crystal & method & remark & shortest distance to an Pt atom at the transition state of the lowest-barrier hop [angstrom] & elevation above the unadsorbed surface's outermost atom at the activated state of the easiest hop [angstrom] & Bader charge at the saddle point for the most favorable hop [e] & adatom local spin magnetic moment, magnitude, by Hirshfeld analysis at the saddle of the minimum-barrier hop [μB] \\
\hline
a single W adatom on one layer of pseudomorphic Pt on Ir(111) & r2SCAN+rVV10 & the added element's arrangement is assumed & 2.34 & 1.73 & 0.98 & 0.82 \\
Ni adatom on Pt(111) & r2SCAN+rVV10 & - & 2.37 & 1.80 & 0.53 & 1.31 \\